- orthorhombic La₄RuIr (010) [Cmmm], 14.2 Å thin film: MACE-MPA-0 (machine-learned potential) γ_surf 0.56 J m-2